Crystal  Space group  Method  Formation energy per atom [eV/atom]
monoclinic IrNa₂O₄  C2/c  r²SCAN  -1.28